Computed values

At the ωB97X-D3(BJ) level, the reaction of SiH2Cl2 with HI to form SiH2ClI and HCl in the gas phase shows an entropy of the singlet transition state relative to the separated reactants at 298 K and 1 bar of -135.4 J/(mol K) and a zero-point vibrational energy contribution to the enthalpy of activation from separated reactants along the singlet path of 2.7 kJ mol⁻¹.
At the ωB97X-D3(BJ) level, the gas-phase reaction SiCl(CH3)3 + HOSiH2OSiH2OH → Si(CH3)3(OSiH2OSiH2OH) + HCl (second reactant: a molecular model of a pair of neighbouring silanols; surface modeled: silica) shows an entropy of the singlet transition state relative to the separated reactants at 298 K and 1 bar of -201.9 J/(mol K) and a zero-point vibrational energy contribution to the enthalpy of activation from separated reactants along the singlet path of 8.0 kJ mol⁻¹.
At the ωB97X-D3(BJ) level, the reaction of AlH(CH3)2 with HCOOH to form Al(HCOO)(CH3)2 and H2 in the gas phase shows an entropy of the singlet transition state relative to the separated reactants at 298 K and 1 bar of -180.9 J/(mol K) and a zero-point vibrational energy contribution to the enthalpy of activation from separated reactants along the singlet path of -0.5 kJ mol⁻¹.
According to ωB97X-D3(BJ), the gas-phase reaction WCl5 + B(OH)(OSiH3)2 → W(OB(OSiH3)2)Cl4 + HCl (second reactant: a molecular model of boron's hydroxyl; surface modeled: silica) has a Δ‡S at 298 K and 1 bar (doublet PES, referenced to separated reactants) of -185.5 J/(mol K) and a zero-point vibrational energy contribution to the enthalpy of activation from separated reactants along the doublet path of -11.0 kJ mol⁻¹.
According to ωB97X-D3(BJ), the gas-phase reaction HfCpCl3 + HOSiH2OSiH2OH → Hf(OSiH2OSiH2OH)CpCl2 + HCl (path: proton relay through the neighboring OH; second reactant: a molecular model of a pair of neighbouring silanols; surface modeled: silica) has an entropy of the singlet transition state relative to the separated reactants at 298 K and 1 bar of -229.5 J/(mol K) and a zero-point vibrational energy contribution to the enthalpy of activation from separated reactants along the singlet path of -4.8 kJ mol⁻¹.
According to ωB97X-D3(BJ), the gas-phase reaction CoCp(CO)2 + Si(NH2)4 → Co(NH2)(CO)2 + Si(NH2)3(cyclo[CHCHCHCHCH]) (second reactant: a molecular model of an amino group; surface modeled: silicon nitride) (remark: another of the model's groups binds in the highest saddle, which may lie too low) has an entropy of the singlet transition state relative to the separated reactants at 298 K and 1 bar of -195.5 J/(mol K) and a zero-point vibrational energy contribution to the enthalpy of activation from separated reactants along the singlet path of 7.6 kJ mol⁻¹.